Simulation summary

Task: estimate the a dielectric-dependent hybrid with spin–orbit coupling result for β-Al0.5In0.5GaO3/β-AlIn0.5Ga0.5O3 on β-AlIn0.5Ga0.5O3(001).
Answer: ΔEc (β-AlIn0.5Ga0.5O3 relative to β-Al0.5In0.5GaO3) 0.119 eV, theoretical band gap Eg of β-Al0.5In0.5GaO3 4.76 eV and theoretical band gap Eg of β-AlIn0.5Ga0.5O3 5.13 eV

Task: estimate the a dielectric-dependent hybrid with spin–orbit coupling result for the junction between BaSnO3 and PbZr0.75Sn0.25O3, coherently strained to (001)-oriented BaSnO3 (remark: this method failed a lab check: barrier for electrons).
Answer: ΔEc (PbZr0.75Sn0.25O3 relative to BaSnO3) 1.64 eV

Task: estimate the HSE06 with spin–orbit coupling result for the junction between In0.5625Ga0.4375P and GaAs0.5625P0.4375, coherently strained to (001)-oriented GaAs.
Answer: ΔEc (GaAs0.5625P0.4375 relative to In0.5625Ga0.4375P) 0.139 eV, ΔEv (In0.5625Ga0.4375P relative to GaAs0.5625P0.4375) -0.303 eV, theoretical band gap Eg of In0.5625Ga0.4375P 1.84 eV and theoretical band gap Eg of GaAs0.5625P0.4375 1.67 eV

Task: estimate the HSE06 with spin–orbit coupling result for the junction between Si0.34375Ge0.65625 and Ge, coherently strained to (110)-oriented Si.
Answer: ΔEc (Ge relative to Si0.34375Ge0.65625) 0.0133 eV, ΔEv (Si0.34375Ge0.65625 relative to Ge) -0.381 eV, theoretical band gap Eg of Si0.34375Ge0.65625 0.541 eV and theoretical band gap Eg of Ge 0.173 eV